## CuSbF6 in Fm-3m, Bi substituting for Sb, 1 in 4
PET-OMat-S (machine-learned potential) results
substitution energy: -0.24 eV